Calculations on monoclinic Ga2In2NAs3 [No. 6] with SCAN (remark: doubtful: it includes the strain energy of another functional's geometry) yield a formation energy of -0.13 eV/atom. With DFT (PBE), we obtain for Na3ScCl6 [P21/c] (-2.4% biaxial strain in the (001) plane, other dimensions held) a lowest Γ-point phonon frequency excluding acoustic modes (imaginary reported as negative) of 39.86 cm^-1 and a mean electronic dielectric constant ε∞ of 2.939. In experiments on unstrained CsCl (Pm-3m), the band gap is 8.2 eV. With GLLB-SC, we obtain for α-cesium chloride [No. 221] (+1% equibiaxial strain in (111)) a theoretical Eg (direct) of 9.360 eV. With PET-OMAD-S+D3(BJ) (machine-learned potential), we obtain for tetragonal VAlSe4 [No. 82] an elastic constant C44 of 17.82 GPa, a VRH Poisson's ratio of 0.293, a longitudinal sound velocity vl (polycrystalline) of 3.300 km s⁻¹, a transverse sound velocity vt of the polycrystalline aggregate of 1.786 km s⁻¹ and an elastic Debye temperature θD of 207.8 K.